First-principles data

Within DFT-r2SCAN, ScCrRh<sub>4</sub>Al<sub>2</sub> (P4/mmm) is found to have a log moment slope with log volume of 0.71 and a hydrostatic bulk modulus of 191 GPa.
Within DFT-r2SCAN, Ca<sub>2</sub>VPt<sub>7</sub>P<sub>3</sub> (I-4m2) is found to have a log moment slope with log volume of 0.48 and a hydrostatic bulk modulus of 165 GPa.
Yb<sub>4</sub>Rh<sub>7</sub>Sb<sub>6</sub> (Im-3m) was studied in DFT-r2SCAN, where its log moment slope with log volume equals -0.38 and its hydrostatic bulk modulus equals 120 GPa.
TlMo6O17 (P-3m1) was studied in r2SCAN+U, where its log moment slope with log volume equals 1.19 and its hydrostatic bulk modulus equals 56.4 GPa.
In<sub>2</sub>ZrF<sub>11</sub> (Ibam) was studied in DFT-r2SCAN, where its log moment slope with log volume equals 0.04 and its hydrostatic bulk modulus equals 92.8 GPa.
Ce3AlCrS7 (P63) was studied in DFT-r2SCAN, where its log moment slope with log volume equals 0.08 and its hydrostatic bulk modulus equals 55.6 GPa.
Sc<sub>3</sub>CuAl (Cmcm) was studied in DFT-r2SCAN, where its log moment slope with log volume equals -0.75 and its hydrostatic bulk modulus equals 75.5 GPa.
CrTeSe (P3m1) was studied in r2SCAN+rVV10, where its log moment slope with log volume equals 0.35 and its hydrostatic bulk modulus equals 34.8 GPa.